Compound  Space group  Case  Functional  Remark  Result
NaAsF₄  No. 65  -  PBE  doubtful  hole mass (harmonic mean over directions) 2.875 m_e
Cd3AlGaSnO8  Cm  +2% biaxial strain in the (010) plane, other dimensions held  PBE  doubtful  hole mass (harmonic mean over directions) 2.678 m_e
Ba₃Pb₂O₇  No. 69  with the lattice vectors of Ba₃Ti₂O₇  AM05  -  hole mass (harmonic mean over directions) 0.641 m_e
LiF  Fm-3m  +1.6% uniaxial strain along [001]  r2SCAN+D4  -  hole mass (harmonic mean over directions) 2.450 m_e; energy relative to the unstrained cell 0.620 meV/atom; uniaxial stress, positive in tension 2.122 GPa
Zn₃SSe₂  No. 156  [11̄00] axis strained uniaxially by +0.5%  GLLB-SC  -  hole mass (harmonic mean over directions) 0.317 m_e
Ni₂Ti₂N₃F₃  No. 146  -  PBE  doubtful: the gap is so narrow that the bands may be inverted  hole mass (harmonic mean over directions) 3.700 m_e
Sr2TiSnO6  P4/mmm  -  PBEsol+U  doubtful  hole mass (harmonic mean over directions) 1.072 m_e
KLaZr₂O₆  No. 123  P = 5 GPa  PBE  doubtful  hole mass (harmonic mean over directions) 1.642 m_e
Zn3S2Se  P3m1  +4.5% biaxial strain in the (0001) plane, other dimensions held  PBEsol  -  hole mass (harmonic mean over directions) 0.351 m_e; energy relative to the unstrained cell 38.74 meV/atom; mean in-plane stress, positive in tension 6.515 GPa
MgZn₂O₃  No. 156  P = 8 GPa  PBE  -  hole mass (harmonic mean over directions) 0.662 m_e
MgZnSc₄O₈  No. 216  -  revPBE  -  hole mass (harmonic mean over directions) 1.116 m_e
W3MoSe8  Pmm2  at 3 GPa  GLLB-SC  -  hole mass (harmonic mean over directions) 0.756 m_e
MgZn₃O₄  No. 156  -1% (0001) biaxial strain  r2SCAN  -  hole mass (harmonic mean over directions) 0.784 m_e; energy relative to the unstrained cell 1.740 meV/atom; mean in-plane stress, positive in tension -2.274 GPa
LaBiAl2O6  R32  -  r2SCAN  -  hole mass (harmonic mean over directions) 1.803 m_e
Ag₅PS₄Cl₂  No. 38  under biaxial strain of +1.6% in the (010) plane, other dimensions fixed  GLLB-SC  -  hole mass (harmonic mean over directions) 1.376 m_e
HfGeTi₂O₈  No. 25  -  PBE+D3(BJ)  -  hole mass (harmonic mean over directions) 2.355 m_e
K₃RbSeO₄  No. 160  -  PBE  doubtful  hole mass (harmonic mean over directions) 5.989 m_e
Sr₂HfTiO₆  No. 87  -  PBEsol  doubtful  hole mass (harmonic mean over directions) 1.841 m_e
Na3NbS4  I-43m  -  revTPSS  -  hole mass (harmonic mean over directions) 0.843 m_e
ZrSn3S8  R-3m  +1.6% uniaxial strain along [0001], other dimensions held  r2SCAN+D3(BJ)-ATM  doubtful  hole mass (harmonic mean over directions) 0.873 m_e
SnSi₇  No. 121  -  PBE  -  hole mass (harmonic mean over directions) 0.199 m_e; shear modulus (Hill average) 54.74 GPa; Young's modulus (Hill average) 133.5 GPa; elastic constant C11 134.9 GPa; elastic constant C12 51.26 GPa
Cu2AlGaO4  P-3m1  -2.4% biaxial strain in the (10-10) plane  PBE  doubtful  hole mass (harmonic mean over directions) 3.008 m_e
MgLu₂O₄  No. 139  -  PBE  -  hole mass (harmonic mean over directions) 1.292 m_e
Ga₂InHf₂N₅  No. 166  -  PBE  -  hole mass (harmonic mean over directions) 0.466 m_e